| formula | symmetry | system | method | remark | result |
|---|---|---|---|---|---|
| Ba4In2O | I41/amd | - | HSE06 | doubtful: it includes the strain energy of another functional's geometry | formation energy per atom -1.04 eV atom⁻¹ |
| WCaO4 | C2/c, monoclinic | Zn replacing W, 1 in 4 | r2SCAN | - | net spin magnetic moment per cell 4 μB; largest local magnetic moment (spin contribution) 0.799 μB |
| Cd5MgS6 | R3, rhombohedral | Cu replacing Cd (site 3 of 3), 1 in 20 | r²SCAN+D3(BJ) | - | energy of substitution 1.95 eV |
| Pd2La2Te | P4/mbm, tetragonal | - | PBEsol | - | minimum optical phonon frequency ω_min at the Γ point (imaginary modes negative) 45.14 cm⁻¹ |
| L12 Pt3Cr | Pm-3m, cubic | Cu replacing Cr, 1 in 8 | r2SCAN | - | lattice parameter a 3.890 angstrom; ⟨d⟩ from the doped site to its 12 NNs 2.757 angstrom; ΔV/V (per-atom volumes) -0.278 % |
| W2TiMoS8 | Pmm2 | O substituting for S (next to 2 Mo and 1 W), 1 in 32 | r²SCAN+D3(BJ) | - | lattice parameter a 3.180 angstrom; b lattice parameter 12.22 angstrom; unit cell dimension c 5.553 angstrom; ⟨d⟩ from the doped site to its 3 NNs 2.068 angstrom; ΔV/V (per-atom volumes) -0.741 % |
| SnPd2SrP | Fmm2, orthorhombic | - | r2SCAN | - | DOS near EF (about ±0.4 eV) 0.429 states/eV per atom |
| PtPd2Ge2 | Cmc21, orthorhombic | - | r2SCAN | - | lattice parameter a 3.791 angstrom; b lattice parameter 13.65 angstrom; unit cell dimension c 6.130 angstrom; crystallographic density Dx 11.58 g/cm3; ⟨dNN⟩ 2.529 angstrom; shortest interatomic contact 2.512 angstrom |
| Rb2TiF5 | Immm | (010) surface, 6.3 Å film | HSEsol | doubtful: this k-mesh is coarse for a metal | valence band maximum below the vacuum level 3.74 eV |
| Hf3GeO8 | P2, monoclinic | - | HSE06 | - | computed energy band gap 5.32 eV |
| LaSeS | Cm, monoclinic | - | N12 | doubtful | hole conductivity effective mass (directional harmonic mean) 0.650 m_e |
| MoTa5(010) | Cmmm, orthorhombic | 13.8 Å film | HISS | - | DOS near EF (about ±0.2 eV) 0.987 states/eV per atom |